formula; system; functional; remark; activation barrier from the adsorbed reactant [eV]; reverse activation barrier from the separately adsorbed products [eV]
dissociation of adsorbed HCHO into adsorbed CH2 and O on C6H6-precovered Mo(110) (1.7 C6H6 per nm²); surface cell area 1.75 nm²; r²SCAN+rVV10//rev-vdW-DF2; the same calculation in rev-vdW-DF2 missed its lab check on clean surfaces' barriers; 0.49; 2.23